compound, space group, case, method, remark, formation enthalpy [eV]
SrAgCuGe2, I-4m2, "neutral Sr vacancy, 25-atom cell, from the pure elements", r²SCAN, -, 3.95
K₂ZrTaO₆, Fm3̄m, "neutral Zr self-interstitial (Zrᵢ), supercell size: 40 atoms, reference: pure elements", r²SCAN, -, -8.78
In₂Ga₂Se₃Te, -, "neutral Se monovacancy (VSe) (site 2 of 3) in a sheet, supercell size: 32 atoms, reference: pure elements", PET-MAD-S 1.6 (machine-learned potential), -, 2.34
Au6AgIn2Sb, Cm, "neutral In vacancy (10-fold site), 30-atom cell, from the pure elements", PET-OMat-S (machine-learned potential), -, 1.05
HfTi3Zn4, P4/mmm, "neutral Hf vacancy, 32-atom cell, from the pure elements", DFT-LDA, doubtful: it includes the strain energy of another functional's geometry, 2.83
Mg₃Ir₂RhIn₃, P6̄2m, "neutral In monovacancy (VIn), supercell size: 27 atoms, reference: pure elements", r2SCAN+SOC, doubtful: it includes the strain energy of another functional's geometry, 2.01
Ti₃Ta₂NbRu₆, P4mm, "neutral Ti monovacancy (VTi) (site 1 of 3), supercell size: 24 atoms, reference: pure elements", r2SCAN+rVV10, doubtful: it includes the strain energy of another functional's geometry, 2.29
MgSc3Pd12, P4/mmm, "neutral Sc vacancy (site 2 of 2), 32-atom cell, from the pure elements", PET-OMat-S (machine-learned potential), -, 4.68